DFT results

According to LAK on r²SCAN geometries, an O atom (bonded to 2 In and 1 Ga; 3.80 Å from the defect) at interstitial H (charge -1; as a hydroxyl; nearest metals Ga at 2.4 Å, In at 2.6 Å, In at 2.6 Å, Zn at 3.0 Å and Ga at 3.2 Å) in InGaZnO4 (amorphous, quench rate = 270 K/ps) (remark: such values missed their lab check; a learned potential made the glass; it may ionize in a larger cell; metals trap two of the electrons, and in HSE06 such forms are almost never as stable as charge +1; includes a lasting rearrangement of the glass) has a ¹⁷O C_Q of 4.18 MHz.